DFT results

Q: What does HSE06+rVV10 on r²SCAN+rVV10 geometries give for one indium atom on an unsupported 1H-phase WSe<sub>2</sub> monolayer with one selenium vacancy on the upper side (remark: the same calculation in r2SCAN+rVV10 missed its lab check)?
A: The binding energy at the global-minimum site with respect to the free atom, positive if bound is 2.50 eV, the E<sub>TS</sub> − E<sub>free</sub> atom for penetration through the sheet is 3.62 eV, the energy relative to an adatom on the pristine sheet at its deepest site is -1.62 eV and the transition-state energy for passing through the sheet, relative to an adatom on the pristine sheet is 4.50 eV.

Task: estimate the ωB97M-V//ωB97X-D3(BJ) result for gaseous CHClBr2 (name: dibromochloromethane).
Answer: E(cation//rearranged cation) − E(cation//neutral) -0.43 eV

Q: What does scalar-relativistic r²SCAN give for an isolated Mg⁰–Fe⁰ atom pair (energetically most favorable electronic state identified)?
A: The gap from the lowest to the next electron configuration found with the atoms 1.8 Å apart is 0.51 eV, the gap from the lowest to the next electron configuration found with the atoms 2 Å apart is 0.34 eV, the gap from the lowest to the next electron configuration found with the atoms 2.2 Å apart is 0.21 eV and the gap from the lowest to the next electron configuration found with the atoms 2.4 Å apart is 0.11 eV.

Task: estimate the B2GP-PLYP-D3(BJ)//ωB97X-D3(BJ) result for the gas-phase ion-pair formation e⁻ + SiH2Br → SiH2⁺ + Br⁻ + e⁻ (remark: not checked against measurements).
Answer: E<sub>th</sub> (thermochemical, 0 K) 8.72 eV

Task: estimate the ωB97M-V//ωB97X-D3(BJ) result for gaseous MoOCl(OiPr) (name: chloro(isopropoxo)oxomolybdenum) (remark: the singlet is spin-contaminated, so the true gap may differ much).
Answer: singlet–triplet electronic energy gap (E<sub>S</sub> − E<sub>T</sub>) 0.19 eV

Task: estimate the rev-vdW-DF2 result for cyclo[C(CH<sub>2</sub>)CHCHCHCH]* to cyclo[C(CH)CHCHCHCH]* + H* over Ni-terminated δ-Ni<sub>2</sub>Si(100) (axes b < a < c).
Answer: length of the breaking C-H bond in the transition state 2.07 Å, transition-state imaginary-mode wavenumber with immobile slab atoms, sign dropped 286 cm^-1, net adsorbate charge at the transition state from Bader analysis -0.55 e and zero-point energy correction to the forward activation energy -0.16 eV

Task: estimate the HSE06 result for chromium replacing hafnium in monoclinic hafnium oxide (net magnetization 2 μB (q = 0), 3 μB (q = -1)) (remark: such barriers missed their lab check, and real ones can be far lower).
Answer: ΔE<sub>b</sub> for electron capture, q = 0 (classical, from potential energy curves along the configuration coordinate) 1.65 eV and Marcus electron-capture barrier, q = 0 2.06 eV

Q: What does r²SCAN+rVV10 give for a freestanding (011)-oriented nonpolar Pbcn ZrO<sub>2</sub> thin film with a thickness of 8 cation layers (bare slab, Miller indices for a 5.0 × 5.6 × 5.2 Å cell) (remark: not checked against measurements; the Pbcn crystal isn't quite a minimum; the film left that phase as it relaxed, and what it became depends on the search)?
A: The cation-plane spacing d(1–2), numbered from the outermost plane, mean of top and bottom is 1.474 Å, the cation-plane spacing d(2–3), numbered from the outermost plane, mean of top and bottom is 1.952 Å, the cation-plane spacing d(3–4), numbered from the outermost plane, mean of top and bottom is 1.817 Å and the cation-plane spacing d(4–5), numbered from the outermost plane, mean of top and bottom is 1.728 Å.

Task: estimate the r2SCAN result for an O atom (neighbours Zn at 1.96 Å (which has 5 O), In at 2.11 Å (6 O), In at 2.13 Å (3 O); 3.06 Å from the defect) at an O vacancy holding one H (charge -1; as H on metal; the missing O was bonded to 3 In and 1 Zn; nearest metals In at 1.7 Å, In at 2.0 Å, In at 2.3 Å, In at 3.5 Å and In at 3.9 Å) in amorphous In-Ga-Zn-O (In:Ga:Zn = 10:1:1) (remark: not checked against measurements; a learned potential made the glass; it may ionize in a larger cell; metals trap two of the electrons, and in HSE06 such forms are almost never as stable as charge +1; without the cell's charged background, about 0.2 eV higher per unit of positive charge; with the core hole its sign may differ).
Answer: initial-state O 1s core-level binding energy shift relative to the O average in the defect-free film -0.08 eV and O 1s binding energy shift without final-state effects, relative to the same atom in the absence of the defect -0.25 eV

Task: estimate the r2SCAN result for N_O near the a-Al<sub>2</sub>O<sub>3</sub>/a-InGaZnO<sub>4</sub> interface (depth in a-InGaZnO<sub>4</sub> = 6.5 Å, relative to interface 1) (remark: one site in one model; shallow levels aren't counted; includes a wider rearrangement of the stack).
Answer: equilibrium charge state for E<sub>F</sub> = E<sub>VBM</sub> of a-InGaZnO<sub>4</sub> 3 e and stable charge state at the CBM of amorphous InGaZnO<sub>4</sub> -1 e

Q: What does PBE0-D3(BJ) give for the gas-phase reaction As(OMe)3 + H2O → As(OH)(OMe)2 + MeOH?
A: The transition-state imaginary wavenumber (magnitude) is 124 cm^-1, the O-H distance of the breaking bond at the TS is 1.561 Å, the As-O distance of the breaking bond at the TS is 2.138 Å, the forming O-H bond length in the transition state is 1.008 Å and the forming As-O bond length in the transition state is 2.065 Å.

Q: What does PBE0-D3(BJ) give for the gas-phase reaction SiF3N(CH3)2 → CH3NCH2 + SiHF3 (remark: not checked against measurements)?
A: The reaction enthalpy at 298 K is 178.3 kJ mol⁻¹ and the ΔS<sub>rxn</sub> (298 K, 1 bar) is 159 J/(mol K).

Task: estimate the CCSD(T)//ωB97X-D3(BJ) result for the gas-phase dissociative ionization e⁻ + MeOH → CH2OH⁺ + H + 2 e⁻ (parent molecule: methanol).
Answer: E<sub>th</sub> (thermochemical, 0 K) 11.58 eV

Q: What does r²SCAN+rVV10 give for the reaction HfCl4 → HfCl3* + Cl* (dissociative adsorption) on bare InP(110) surface (1.47 nm² surface cell) (remark: this method missed its lab check on barriers)?
A: The activation barrier relative to the adsorbed state is 0.50 eV, the transition-state energy relative to the separated reactants is -0.98 eV and the barrier for the reverse reaction is 0.09 eV.

Q: What does BEEF-vdW on rescaled rev-vdW-DF2 geometries give for Ga substituting for one Co atom at a depth of 0.1 Å in Co/Si-terminated CoSi(100) (remark: the same calculation in rev-vdW-DF2 missed its lab check on pure metals)?
A: The segregation energy ΔE<sub>seg</sub> referenced to a like site 4.3 Å beneath the surface (negative values favour this site) is -2.19 eV.

Q: What does r2SCAN give for P42/nmc Hf<sub>0.5</sub>Zr<sub>0.5</sub>O<sub>2</sub> containing 1.56% uncompensated V_O per O site (lattice-matched to the polar phase's (111) plane under -2% biaxial strain, own minimum-energy orientation, cation disorder from a single Hf<sub>16</sub>Zr<sub>16</sub>O<sub>63</sub> SQS) (remark: not checked against measurements; the tetragonal cell is distorted, and is tetragonal only on average)?
A: The calculated E<sub>gap</sub> (counting any defect levels) is 1.59 eV.

Task: estimate the r²SCAN on HSE06 geometries result for boron replacing silicon paired with carbon replacing silicon in alpha-quartz silica (charge 0, spin 1/2, about C1 symmetry, nucleus: Si with 4 O at 1.60 to 1.66 Å, 1.66 Å from the atom with the most spin).
Answer: net unpaired spin inside the atomic Voronoi polyhedron -0.003 electrons

Q: What does r²SCAN+rVV10 give for lutetium-doped wurtzite Al<sub>0.67</sub>Sc<sub>0.33</sub>N (16.7% of cation sites) (fully relaxed Al<sub>24</sub>Sc<sub>16</sub>Lu<sub>8</sub>N<sub>48</sub> supercell, one special quasi-random structure)?
A: The ECN(Al) is 3.9, the average bond length l<sub>av</sub> of Al is 1.917 Å, the ECN(Sc) is 4.0, the average bond length l<sub>av</sub> of Sc is 2.097 Å, the ECN(Lu) is 4.1 and the average bond length l<sub>av</sub> of Lu is 2.176 Å.

Q: What does r2SCAN give for F on O's site next to interstitial H in cubic Y2O3 in Ia-3 (in its lowest form at each charge) (remark: the pair may not be bound; not checked against measurements)?
A: The (2+/0) defect level above the top of the valence band is 2.33 eV, the pressure coefficient of the (+2/0) transition level relative to the valence band maximum is -3 meV/GPa and the pressure coefficient of the energy separation from the (+2/0) level up to the CBM is 30 meV/GPa.

Task: estimate the a mean-field microkinetic model on RPBE//rev-vdW-DF2 (worse than guessing on published processes) result for the Ti(CH<sub>3</sub>)Cl<sub>3</sub>/SiH<sub>2</sub>Cl<sub>2</sub> thermal ALD process for TiSi<sub>2</sub> on Si-terminated TiSi<sub>2</sub>(111) (C54 phase) (doses: 10 Pa for 2 s then 100 Pa for 10 s, with 5 s purges) (remark: this model missed its lab check; the model has no sink for the precursor's carbon, so any that stays limits growth; saturation is unsure, as dense layers rebuild the surface; no growth of TiSi2; that may be false, as this functional puts deposition too far uphill; not yet steady).
Answer: net Si loading per cycle at T = 200 °C 0.00 atoms/nm² and net Ti loading per cycle at T = 200 °C 0.00 atoms/nm²

Q: What does HISS give for H_i in a-In-Zn-O (In:Zn = 1:2) (156-atom supercell, sample 6, E<sub>F</sub> at the CBM, referenced to ½H<sub>2</sub>) (remark: a learned potential made the glass; not checked against measurements; includes a lasting rearrangement of the glass)?
A: The formation energy E<sub>f</sub> at the most favorable site for OH with two neighboring trapped electrons at charge -1 is 0.72 eV.

Task: estimate the PBEsol on r²SCAN geometries result for substitutional S solute on the Ti site at the (0001) deformation fault (I2) in Ti (titanium) in No. 194 (remark: not checked against measurements; the reference site may not be converged; a lower structure may be missing).
Answer: ΔE<sub>seg</sub> (site adjacent to the fault plane, nearest position, negative = segregation favored) -0.307 eV

Task: estimate the r²SCAN (VASP) result for Al-site Mg at the (111) ISF in AlSb (aluminum antimonide) in No. 216 (charge state -1).
Answer: Q<sub>Bader</sub>(Mg), site nearest the fault plane 1.5 e, d<sub>min</sub>(Mg–Sb) at the site closest to the fault plane 2.766 Å, off-center displacement of Mg at the site closest to the fault plane 0.01 Å, Bader charge of Mg far from the fault 1.5 e, minimum Mg–Sb distance far from the fault plane 2.755 Å and off-center displacement of Mg far from the fault 0.00 Å

Task: estimate the r²SCAN ΔSCF on HSE06 geometries result for a C atom (bonded to 4 Si at 1.90 to 1.96 Å; 1.9 Å from the defect's centre; 1.2 Å into the 4H-SiC from the interface at the Si face (0001) of 4H-SiC) at a Si dangling bond (backed by three C) (charge 0; spin moment 1 μB; 0.7 Å into the 4H-SiC from the interface at the Si face (0001) of 4H-SiC) in a stack of SiO<sub>2</sub> on the {0001} faces of 4H-SiC (structural model 3) (remark: atoms' shifts narrowly missed their lab check; one small model of the interface; the mean of any spin-split line).
Answer: C 1s core-level shift (CLS) referenced to the average binding energy inside the 4H-SiC with the defect absent 0.44 eV

Task: estimate the r2SCAN result for an O atom (bonded to 3 In; 3.76 Å from the defect) at interstitial H (charge -1; as a hydroxyl; nearest metals In at 2.2 Å, In at 2.4 Å, In at 2.5 Å, In at 3.0 Å and In at 3.4 Å) in amorphous form of In<sub>2</sub>O<sub>3</sub> (remark: such values missed their lab check; a learned potential made the glass; it may ionize in a larger cell; metals trap two of the electrons, and in HSE06 such forms are almost never as stable as charge +1).
Answer: ¹⁷O NMR quadrupolar coupling parameter C_Q 4.52 MHz and electric-field-gradient (EFG) asymmetry η 0.35

Q: What does PBEsol on r²SCAN+rVV10 geometries give for a (001) superlattice of rock-salt MgO and CaO (1 and 1 cation planes in turn, stress-free, space group P4/mmm, pseudocubic axes a ≤ b) (remark: this method missed its lab check)?
A: The electronic dielectric constant along a is 3.71, the high-frequency dielectric constant along b is 3.71 and the ε^∞_cc is 3.68.

Q: What does r2SCAN give for a Ga atom (neighbours O at 1.83 and 1.89 Å; H at 1.56 Å; nearest metal Zn at 2.54 Å; 1.56 Å from the defect) with the most spin in its sphere at an O vacancy holding one H (charge 0; as H on metal; the missing O was bonded to 1 Ga and 2 Zn; nearest metals Ga at 1.6 Å, Zn at 1.7 Å, Zn at 2.3 Å, Ga at 3.2 Å and Ga at 3.4 Å) in a-GaZnO (Ga:Zn = 1:1) (remark: not checked against measurements; a learned potential made the glass; this method's Ga and In couplings were 30 to 70% too small in two measured radicals; the isotropic part lacks core polarization; this form is never the stable one in HSE06)?
A: The ⁶⁹Ga Fermi-contact hyperfine constant is 636 MHz, the ⁶⁹Ga principal HFCC (smallest in magnitude) is 557 MHz, the intermediate-magnitude principal component of the gallium-69 hyperfine interaction is 561 MHz and the ⁶⁹Ga hyperfine coupling A<sub>zz</sub> (largest-magnitude principal value) is 790 MHz.

Task: estimate the ωB97M-V//ωB97X-D3(BJ) result for the gas-phase ion-pair formation e⁻ + Sn(NEtMe)2 → Sn(NEtMe)⁻ + NEtMe⁺ (rearranged) + e⁻ (remark: not checked against measurements).
Answer: E<sub>th</sub> (thermochemical, 0 K) 7.08 eV

Task: estimate the LDA result for polar orthorhombic (Pca21) ZrO2 with Sn on 3.12% of the cation sites (stress-free, one quasi-random Zr31SnO64 cell, uniform polarization reversal through the tetragonal structure) (remark: not checked against measurements).
Answer: polarisation switching barrier 37.1 meV per formula unit, energy difference between the reversed and initial states at fixed dopant positions 0.0 meV per formula unit and P<sub>sp</sub> (half the switching charge along c) 55.7 μC/cm2

Task: estimate the r2SCAN result for a Ga atom (bonded to 4 O; 3.20 Å from the defect) at interstitial H (charge -1; as H on metal; nearest metals Zn at 1.7 Å, In at 2.0 Å, Zn at 2.4 Å, Ga at 3.2 Å and In at 3.2 Å) in amorphous In-Ga-Zn-O (In:Ga:Zn = 4:2:3) (remark: not checked against measurements; a learned potential made the glass; usually not the lowest form at this charge; without the cell's charged background, about 0.2 eV higher per unit of positive charge; with the core hole its sign may differ).
Answer: initial-state Ga 1s core-level binding energy shift relative to the Ga average in the defect-free film 0.07 eV and Ga 1s binding energy shift without final-state effects, relative to the same atom in the absence of the defect -0.03 eV

Task: estimate the r²SCAN ΔSCF result for indium replacing gallium paired with a nitrogen-site vacancy in hexagonal gallium nitride (charge +1, atom: In with 3 N at 2.15 to 2.16 Å, part of the defect) (remark: such values missed their lab check, which had only other elements).
Answer: In 3d core-level binding energy shift relative to substitutional In on the Ga site in charge state 0 0.55 eV, initial-state component of the In 3d XPS chemical shift, referenced to indium substituting for gallium in the 0 charge state 0.87 eV and final-state contribution to the In 3d core-level shift relative to In on the Ga site in charge state 0 -0.32 eV

Task: estimate the r2SCAN result for Mn at the coincidence interface of Cu(111) with W(110) (substituting on the most compressed Cu site, one solute atom per 1.11 nm², matched at 10:8 surface cells, rotated by 5.3°, W strained by -0.3% and -2.3%) (remark: not checked against measurements; an idealized interface, with no sites tried inside the W).
Answer: E<sub>seg</sub> vs. substitutional solute in bulk Cu (E<sub>seg</sub> < 0: segregation favored) 0.01 eV